Simulation summary

We ran r²SCAN + spin-orbit coupling on trigonal Ti2Co4Al3 (space group No. 164) and found that its magnetic anisotropy constant is -0.17 MJ/m³ and its magnetic anisotropy energy is -0.030 meV per magnetic atom.